First-principles data

Task: estimate the GLLB-SC result for alpha-gallium phosphate (remark: doubtful).
Answer: direction-averaged hole mass mh (harmonic mean) 3.584 m0

Q: What does DFT (r2SCAN) give for Al2Si2O7 in Fd-3m, cubic (P = 6 GPa)?
A: The direction-averaged hole mass mh (harmonic mean) is 1.415 m0.

Q: What does DFT-PBE give for In8SnSiO16 in P-1 (at 6 GPa) (remark: doubtful)?
A: The direction-averaged hole mass mh (harmonic mean) is 9.181 m0.

Task: estimate the DFT-PBE result for ordered HfGe0.5Si0.5O4 in Cmmm, orthorhombic.
Answer: direction-averaged hole mass mh (harmonic mean) 1.758 m0, arithmetic mean of the Voigt and Reuss shear moduli 119.9 GPa, Young's modulus (Voigt–Reuss–Hill average) 305.2 GPa, ν (Hill average) 0.272 and speed of sound (longitudinal, polycrystalline) 7.146 km s⁻¹

Q: What does DFT-PBE give for chalcopyrite silver aluminum telluride (+1.6% (001) biaxial strain, out-of-plane dimension fixed)?
A: The direction-averaged hole mass mh (harmonic mean) is 0.238 m0, the E_strain is 4.401 meV atom⁻¹ and the direction-averaged in-plane stress σip (positive for tension) is 1.361 GPa.

Q: What does mBJ give for ordered Hf0.25Zr0.5Ti0.25O2 in Cmm2, orthorhombic?
A: The direction-averaged hole mass mh (harmonic mean) is 2.422 m0.

Task: estimate the DFT-PBEsol result for ordered Sn0.5Ge2.5N4 in R-3m, rhombohedral (uniaxial strain ε = +1% along [1-100]) (remark: doubtful).
Answer: direction-averaged hole mass mh (harmonic mean) 0.798 m0

Task: estimate the DFT (LDA) result for GeSi2O6 in C222 (+0.5% uniaxial strain along [001]) (remark: doubtful).
Answer: direction-averaged hole mass mh (harmonic mean) 2.950 m0